DFT results

compound & symmetry & case & method & remark & result \\
\hline
CaPd2Sn & P4/mmm, No. 123 & - & HSE06 hybrid DFT & - & K_0 88 GPa \\
Ba2RuRhGe2 & P-4m2 & +1% uniaxial strain along [100] & HSE06 hybrid DFT & without LO-TO splitting & maximum zone-center phonon frequency (no LO-TO splitting) 268 cm-1 \\
Mn2AlGe & I4mm, No. 107 & +2% uniaxial deformation along [110] & AM05 & - & average v_F 1.975 10⁵ m/s; elastic strain energy 3.942 meV atom⁻¹; σ_uniaxial (tensile > 0) 4.990 GPa \\
ordered In0.8Ga0.2As0.4Sb0.6 & R3m, No. 160 & - & optB88-vdW & doubtful: it includes the strain energy of another functional's geometry & heat of formation -0.1 eV/atom \\